With EAM (force field), we obtain for CoMg5 (P4/mmm, No. 123) (remark: doubtful: it relaxed to a cell whose proportions differ from the given one's by over 8%) an arithmetic mean of the Voigt and Reuss shear moduli of 18.29 GPa, an E_VRH of 48.09 GPa, a single-crystal elastic constant C11 of 72.68 GPa, a single-crystal elastic constant C12 of 18.39 GPa, a single-crystal elastic constant C13 of 38.40 GPa and a single-crystal elastic constant C33 of 53.65 GPa.

Calculations on YScInGaN4 (Pm) with PET-MAD-S 1.6 (machine-learned potential) yield an arithmetic mean of the Voigt and Reuss shear moduli of 44.40 GPa, an E_VRH of 120.1 GPa, a maximum zone-centre vibrational frequency of the computational cell of 640.8 cm-1, a mixing energy relative to Sc2InGaN4 and Y2InGaN4 in the Amm2 structure of 12.72 meV per atom, an isotropic Poisson ratio (VRH) of 0.352 and a longitudinal wave speed cL in a polycrystal of 6.106 km s⁻¹.

Calculations on AlZn2PN4 (I-4, No. 82) with PET-OMAD-S (machine-learned potential) yield an arithmetic mean of the Voigt and Reuss shear moduli of 107.3 GPa, an E_VRH of 271.4 GPa, a single-crystal elastic constant C11 of 284.3 GPa, a single-crystal elastic constant C12 of 143.2 GPa, a single-crystal elastic constant C13 of 146.6 GPa and a single-crystal elastic constant C33 of 287.1 GPa.

With PET-OMAD-S (machine-learned potential), we obtain for Cd3Sn2Se4Te (R3m) an arithmetic mean of the Voigt and Reuss shear moduli of 22.51 GPa, an E_VRH of 59.58 GPa, a single-crystal elastic constant C11 of 84.44 GPa, a single-crystal elastic constant C12 of 39.08 GPa, a single-crystal elastic constant C13 of 45.18 GPa and a single-crystal elastic constant C33 of 77.86 GPa.

With DFT-LDA, we obtain for Au3RbSi (R3m, No. 160) an arithmetic mean of the Voigt and Reuss shear moduli of 17.70 GPa, an E_VRH of 49.34 GPa, a single-crystal elastic constant C11 of 131.2 GPa, a single-crystal elastic constant C12 of 88.83 GPa, a single-crystal elastic constant C13 of 56.11 GPa and a single-crystal elastic constant C33 of 78.35 GPa.

Calculations on B5P4Sb (Imm2, No. 44) with GFN1-xTB (tight binding) yield an arithmetic mean of the Voigt and Reuss shear moduli of 121.7 GPa, an E_VRH of 288.6 GPa, an isotropic Poisson ratio (VRH) of 0.185, a hardness (Vickers, empirical estimate) of 18.38 GPa, a longitudinal wave speed cL in a polycrystal of 8.983 km s⁻¹ and a polycrystalline shear wave velocity of 5.583 km s⁻¹.

With SevenNet-0 (machine-learned potential), we obtain for AlSiO3 (P-31m, No. 162) an arithmetic mean of the Voigt and Reuss shear moduli of 68.98 GPa, an E_VRH of 177.6 GPa, a single-crystal elastic constant C11 of 301.5 GPa, a single-crystal elastic constant C12 of 87.08 GPa, a single-crystal elastic constant C13 of 54.99 GPa and a single-crystal elastic constant C33 of 263.0 GPa.

With PET-OMat-S (machine-learned potential), we obtain for NiRu3Sc2 (R-3m, No. 166) an arithmetic mean of the Voigt and Reuss shear moduli of 57.22 GPa, an E_VRH of 155.0 GPa, a single-crystal elastic constant C11 of 266.5 GPa, a single-crystal elastic constant C12 of 181.5 GPa, a single-crystal elastic constant C13 of 106.7 GPa and a single-crystal elastic constant C33 of 281.6 GPa.